Calculated properties

Formula	Symmetry	Theory	V/N [A^3/atom]
Hf₄FeSi	P4/mcc, tetragonal	r²SCAN	18.5
W₂Mo₃S₆Se₄	Cm, monoclinic	MACE-MPA-0+D3(BJ) (machine-learned potential)	18.7